baddeleyite-type hafnia, Si-for-Hf substitution complexed with a Si-for-Hf substitution, charge -2, atom: Si with 4 O at 1.66 to 1.72 Å, part of the defect
functional: PBEsol ΔSCF on r2SCAN geometries
remark: such values missed their lab check; the frozen core may make Si's shifts 10 to 20% too large
Si 2p XPS chemical shift vs. Si on the Hf site (q = 0): -0.68 eV

α-quartz SiO₂(101̄0) bearing 7.6 vicinal Si-OH per nm², surface O atom (bonded to Si, and to W of the adsorbate; 0.1 Å above the adsorbate-free surface's top heavy atom) beside the adsorbed product of the step O-H* + WF6 → O-WF5* + HF, coverage 0.76 per nm²
functional: r2SCAN+rVV10
remark: the product may have lower forms
bond length d(O-Si): 1.65 Å
substrate–adsorbate bond distance d(O–W): 1.84 Å